We ran vdW-DF-cx on Al3Fe3Pt2RuTi3 (space group Imm2) (remark: doubtful: it includes the strain energy of another functional's geometry) and found that its energy of mixing from TiRuFeAl and TiPtFeAl in the F-43m structure is -48.78 meV/atom.